Formula	Space group	Case	Theory	Work function [eV]
MgPt₃Al₄	R3̄m, #166	(101̄1)-oriented surface	r2SCAN	3.9
YTh2	P6/mmm	(10-11) surface	r2SCAN	3.3
Sc4MgCu4Zn	P4/m	(120) surface	r2SCAN	3.6
Ba3Ca3Au2Si	P-62m	(10-10) surface	r2SCAN	2.5
NbNi2Cu2	Cmcm	(151) surface, no spin	r2SCAN	4.7
Lu₂NiGe₆	C2/m, #12	(221)-oriented surface, spin polarization neglected	r2SCAN	4.1
TiV₂C₂	R3̄m, #166	(0001)-oriented surface	r2SCAN	4.7
PdPt₅	C2/m, #12	(100)-oriented surface	r2SCAN	5.6
NbNi₆Al	P4/mmm, #123	(113)-oriented surface, spin polarization neglected	r2SCAN	4.7
LuPa₃N₄	P4/nmm, #129	(001)-oriented surface	PBEsol	1.9
Li14Pt5B10C10	R-3m	(0001) surface	r2SCAN+D4	5.7
Y₆Zr₃N₈F₂	R3̄m, #166	(0001)-oriented surface	r2SCAN+rVV10	2.8
MgCu₃	R3̄m, #166	(101̄1)-oriented surface	r2SCAN	3.8
Sc₃RuC₄	Immm, #71	(112)-oriented surface	PBEsol	3.5
Co₅Pt₄Ga₃	C2/m, #12	(221)-oriented surface	r2SCAN	4.9
CaGa₂Sb₂	R3̄m, #166	(101̄1)-oriented surface	r2SCAN	3.8
ErNiAl4Ge2	R-3m	(10-14) surface, no spin	LDA	4.3
PdHfTi₂S₆	R3̄, #148	(0001)-oriented surface	r2SCAN	5.0
Ta₂In₂C	P6₃/mmc, #194	(0001)-oriented surface	r2SCAN	4.1
Ti₂TaC₃	P3̄m1, #164	(011̄2)-oriented surface	r2SCAN	3.9
LaCuAl3	I4mm	(110) surface	r2SCAN	3.8
Sc₇Zr₂N₆	P3̄1m, #162	(0001)-oriented surface	r2SCAN+rVV10	4.6
HfNiB	Pnma	(101) surface, no spin	r2SCAN	3.3
Ti2FePd	Fm-3m	(331) surface	r2SCAN	3.9
Na14Tl	P42/mnm	(310) surface	r2SCAN	2.7
Ta5Re2Se2	I4/mmm	(001) surface	rev-vdW-DF2	4.5
PdAl₃	Cmcm, #63	(010)-oriented surface	PBEsol	4.6
Pt8Ge	I4/mmm	(411) surface	r2SCAN	5.4
LiCu2Se2	P-421m	(001) surface	r2SCAN	5.5
MnFeCo	P2₁/m, #11	(013)-oriented surface	r2SCAN	4.5
TaFeRuAl	F4̄3m, #216	(110)-oriented surface, spin polarization neglected	r2SCAN	4.6
CuAu₄	R3̄m, #166	(011̄5)-oriented surface	r2SCAN	5.1